DFT results

| formula | space group | method | result |
|---|---|---|---|
| UPt$_{4}$Sn | F$\bar{4}$3m, No. 216 | optB88-vdW | net magnetic moment 0.4 μB/atom |
| BaNaNiF$_{6}$ | C2, No. 5 | PBEsol | largest spin moment on one atom 0.767 μB |